Crystal	Case	Method	Result
second transition state in the aqueous cleavage of the Si-Si bond of SiH(OSiH3)(SiH3)-SiH3 (a cluster model of silicon's native oxide) by OH⁻	3 further explicit waters, etchant at 1 mol/L, associative path; at this point: Si-Si breaks	ωB97M-V/SMD//B3LYP-D4	Wiberg bond index (WBI) for the Si-Si bond to the departing group 0.15; IAO charge on the central Si atom 1.15 e; leaving Si atom charge (IAO) -0.27 e
the second transition state in the aqueous cleavage of the Si-Si bond of SiH(SiH3)F-SiH3 (a cluster model of silicon) by OH⁻	3 further explicit waters, etchant at 1 mol/L, associative path; at this point: Si-Si breaks	ωB97M-V/SMD//B3LYP-D4	Wiberg bond index (WBI) for the Si-Si bond to the departing group 0.29; IAO charge on the central Si atom 1.18 e; leaving Si atom charge (IAO) -0.20 e
first transition state in the aqueous cleavage of the Si-Si bond of Si(SiH3)2(OH)-SiH3 (a cluster model of silicon) by F⁻	2 further explicit waters, etchant at 1 mol/L, associative path; at this point: Si-F forms	ωB97M-V/SMD//B3LYP-D4	Wiberg bond index (WBI) for the Si-Si bond to the departing group 0.93; IAO charge on the central Si atom 0.64 e; leaving Si atom charge (IAO) 0.34 e; Wiberg index for the partially formed Si-F bond 0.19
first transition state in the aqueous cleavage of the Si-Si bond of SiF2-Si on an edge of a ten-atom cage cut from silicon and capped with H, as on a (100) face (a cluster model of silicon) by HF2⁻	3 further explicit waters, etchant at 1 mol/L, associative path; at this point: Si-F forms	ωB97M-V/SMD//B3LYP-D4	Wiberg bond index (WBI) for the Si-Si bond to the departing group 0.93; IAO charge on the central Si atom 1.19 e; leaving Si atom charge (IAO) -0.01 e; Wiberg index for the partially formed Si-F bond 0.14
first transition state in the aqueous cleavage of the Si-Si bond of SiH(SiH3)(OH)-SiH3 (a cluster model of silicon) by OH⁻	3 further explicit waters, etchant at 1 mol/L, associative path; at this point: Si-O forms	ωB97M-V/SMD//B3LYP-D4	Wiberg bond index (WBI) for the Si-Si bond to the departing group 0.95; IAO charge on the central Si atom 0.73 e; leaving Si atom charge (IAO) 0.34 e; Wiberg index for the partially formed Si-O bond 0.17
intermediate in the aqueous cleavage of the Si-Si bond of SiH(SiH3)2-SiH3 (a cluster model of silicon) by water	3 further explicit waters, in pure water, direct path with no adduct; at this point: with the bond broken and a new group on the center	ωB97M-V/SMD//B3LYP-D4	Wiberg bond index (WBI) for the Si-Si bond to the departing group 0.03; IAO charge on the central Si atom 0.65 e; leaving Si atom charge (IAO) -0.21 e; Si-O WBO (newly formed bond) 0.72
SiH(NH2)2-SiH3 in water	starting species, no attack yet on the dash-marked bond	ωB97M-V/SMD//B3LYP-D4	Wiberg bond index (WBI) for the Si-Si bond to the departing group 0.96; IAO charge on the central Si atom 1.08 e; leaving Si atom charge (IAO) 0.33 e; HOMO energy -9.400 eV; LUMO level (possibly a diffuse orbital) 1.116 eV
the first transition state in the aqueous oxidation of the Si-Si bond of Si(SiH3)(NH2)(OH)-SiH3 (a cluster model of silicon with nitrogen) by HO2⁻	3 further explicit waters, etchant at 1 mol/L, multistep oxidation; at this point: Si-O forms	ωB97M-V/SMD//B3LYP-D4	Wiberg bond index (WBI) for the Si-Si bond to the departing group 0.90; IAO charge on the central Si atom 1.05 e; leaving Si atom charge (IAO) 0.31 e; Wiberg index for the partially formed Si-O bond 0.17
first transition state in the aqueous cleavage of the Si-Si bond of Si(SiH3)2(OH)-SiH3 (a cluster model of silicon) by HF	1 further explicit water, etchant at 1 mol/L, associative path; at this point: Si-F forms and H transfer	ωB97M-V/SMD//B3LYP-D4	Wiberg bond index (WBI) for the Si-Si bond to the departing group 0.96; IAO charge on the central Si atom 0.53 e; leaving Si atom charge (IAO) 0.40 e; Wiberg index for the partially formed Si-F bond 0.16
the third transition state in the aqueous cleavage of the Si-Si bond of Si(SiH3)2(OH)-SiH3 (a cluster model of silicon) by water	4 further explicit waters, in pure water, associative path; at this point: Si-Si breaks and H transfer	ωB97M-V/SMD//B3LYP-D4	Wiberg bond index (WBI) for the Si-Si bond to the departing group 0.50; IAO charge on the central Si atom 0.88 e; leaving Si atom charge (IAO) -0.05 e
first intermediate in the aqueous cleavage of the Si-Si bond of Si(OH)3-SiH2OH (a cluster model of silicon) by water	3 further explicit waters, in pure water, associative path; at this point: adduct	ωB97M-V/SMD//B3LYP-D4	Wiberg bond index (WBI) for the Si-Si bond to the departing group 0.83; IAO charge on the central Si atom 1.53 e; leaving Si atom charge (IAO) 0.68 e
the first intermediate in the aqueous cleavage of the Si-Si bond of SiH(OSiH3)2-SiH3 (a cluster model of silicon's native oxide) by water	3 further explicit waters, in pure water, associative path; at this point: adduct	ωB97M-V/SMD//B3LYP-D4	Wiberg bond index (WBI) for the Si-Si bond to the departing group 0.90; IAO charge on the central Si atom 1.23 e; leaving Si atom charge (IAO) 0.29 e
first intermediate in the aqueous cleavage of the Si-Si bond of Si(SiH3)2(OH)-SiH3 (a cluster model of silicon) by HO2⁻ (keeping its O-O bond)	3 further explicit waters, etchant at 1 mol/L, associative path; at this point: adduct	ωB97M-V/SMD//B3LYP-D4	Wiberg bond index (WBI) for the Si-Si bond to the departing group 0.73; IAO charge on the central Si atom 0.79 e; leaving Si atom charge (IAO) 0.14 e
second transition state in the aqueous cleavage of the Si-Si bond of Si(OH)3-SiH3 (a cluster model of silicon) by water (helped by NH3)	3 further explicit waters, etchant at 1 mol/L, associative path; at this point: Si-Si breaks	ωB97M-V/SMD//B3LYP-D4	Wiberg bond index (WBI) for the Si-Si bond to the departing group 0.38; IAO charge on the central Si atom 1.79 e; leaving Si atom charge (IAO) -0.17 e
first transition state in the aqueous cleavage of the Si-Si bond of SiH2(OH)-Si(SiH3)2GeH3 (a cluster model of SiGe) by F⁻	3 further explicit waters, etchant at 1 mol/L, associative path; at this point: Si-F forms	ωB97M-V/SMD//B3LYP-D4	Wiberg bond index (WBI) for the Si-Si bond to the departing group 0.91; IAO charge on the central Si atom 0.95 e; leaving Si atom charge (IAO) -0.18 e; Wiberg index for the partially formed Si-F bond 0.20
first intermediate in the aqueous cleavage of the Si-Si bond of Si(SiH3)2(OH)-SiH3 (a cluster model of silicon) by F⁻	1 further explicit water, etchant at 1 mol/L, associative path; at this point: adduct	ωB97M-V/SMD//B3LYP-D4	Wiberg bond index (WBI) for the Si-Si bond to the departing group 0.95; IAO charge on the central Si atom 0.55 e; leaving Si atom charge (IAO) 0.37 e; Si-F WBO (newly formed bond) 0.14